Computed values

Formula	Method	Remark	log10 of the backward rate constant in site⁻¹ s⁻¹ at 300 °C and unit coverages
reaction RuCp2* + O* → Ru(cyclo[CCHCHCHCH])(Cp)* + OH* on Ru(0001)	harmonic transition-state theory on rev-vdW-DF2	this method missed its lab check on barriers; an adsorbate's ring lies on the surface, and has nearly left its metal	-9.4